Computed values

O vacancy near the interface of amorphous Al2O3 on cubic bixbyite In2O3(001), 4.7 Å into the bixbyite In2O3 from interface 1 by DFT (r2SCAN) (remark: one site in one model; one charge is only metastable; the same calculation in HSE06 missed its lab check) -> transition level above valence band of bixbyite In2O3 (+2/+1) 1.75 eV, transition level above valence band of bixbyite In2O3 (+1/0) 1.93 eV